ZrTi2C in Cmmm was studied in PET-OMat-S (machine-learned potential) (remark: without LO-TO splitting), where its top optical phonon equals 617 cm⁻¹.